Compound & Symmetry & Theory & Result \\
\hline
β-Cu2HgI4 & I-42m & r2SCAN+rVV10 & unsigned quadrupole coupling constant (QCC) of Hg 8.17 MHz; highest Hg NQR frequency 4.08 MHz \\
tetragonal NbPd₆Au intermetallic & P4/mmm & r2SCAN meta-GGA & unsigned quadrupole coupling constant (QCC) of Au 54.1 MHz; highest Au NQR frequency 27.1 MHz \\